Computed values

Compound	Case	Theory	Remark	Initial-state contribution to the O 1s binding energy shift from the average over O atoms in the defect-free film [eV]	Initial-state contribution to the O 1s binding energy shift, referenced to the same atom with no defect present [eV]
low-density a-InGaZnO4 (ρ = 5.53 g/cm³)	O atom (bonded to 1 Ga and 2 Zn; to 1 Ga and 3 Zn without the defect; 2.79 Å from the defect) at an O vacancy holding one H (charge -1; as H on metal; the missing O was bonded to 1 Ga and 3 Zn; nearest metals Zn at 2.0 Å, Ga at 2.2 Å, Zn at 2.5 Å, Zn at 2.5 Å and Zn at 2.7 Å)	r2SCAN	not checked against measurements; a learned potential made the glass; it may ionize in a larger cell; metals trap two of the electrons, and in HSE06 such forms are almost never as stable as charge +1; without the cell's charged background, about 0.2 eV higher per unit of positive charge; with the core hole its sign may differ	-0.83	-0.36